Computed values

monoclinic Co-Cu compound Co2Cu(001) slab [P2/m], 6.2 Å thick layer
functional: PET-OMat-S (machine-learned potential)
surface energy γ: 1.69 J/m^2

fcc titanium
functional: PW91
average DOS within approximately ±0.2 eV of the Fermi level: 1.724 states/eV per atom
mean Fermi speed: 3.407 10⁵ m/s

2H-stannic sulfide [P-3m1], free-standing 2D crystal, 4L
functional: r²SCAN+D3(BJ)
directional harmonic mean hole mass ⟨1/m_h*⟩⁻¹: 2.295 m_e

monoclinic tantalum vanadium boride Ta3V3B4 [P2/m], N at the B position (N(B)) (site 1 of 2), 12.5% N substitution
functional: r2SCAN meta-GGA
average DOS within approximately ±0.4 eV of the Fermi level: 0.303 states/eV per atom

CsCl-type IrAl
functional: PET-OMAD-S (machine-learned potential)
frequency of the highest optical mode at Γ in the computed cell: 337.7 1/cm

triclinic niobium oxydiiodide [P1], neutral Nb vacancy (V(Nb)), supercell size: 32 atoms
functional: r²SCAN0
calculated E_LUMO − E_HOMO: 2.044 eV
M_tot per cell: 1 μ_B
highest spin magnetic moment among all atomic sites: 0.537 μ_B

orthorhombic tridymite (silicon(IV) oxide) [C222_1]
functional: HSE06@PBE
calculated band gap: 7.34 eV
lab value: SiO2 (α-quartz, P3121): band gap = 8.9 eV

InGa2N3 [I-4m2], neutral In vacancy, 30-atom cell
functional: DFT (PBEsol)
M_tot per cell: 3 μ_B
highest spin magnetic moment among all atomic sites: 0.406 μ_B

disilicon dinitride oxide, (110)-cut slab, slab thickness of about 9 Å
functional: DFT (PBE)
ionisation energy: 6.69 eV

hexagonal Li-Zn compound LiZn3(0001) slab [P6_3/mmc], 4.4 Å thick layer
functional: DFT (PBE)
electron work function: 3.79 eV

orthorhombic Al3 N2 P1(100) slab [Imm2], 8.4 Å thick layer
functional: MACE-MPA-0+D3(BJ) (machine-learned potential)
surface energy γ: 1.68 J/m^2

rhombohedral La-Y compound LaY(11-20) slab [R3m], 3.7 Å thick layer
functional: DFT (PBE)
surface energy γ: 0.98 J/m^2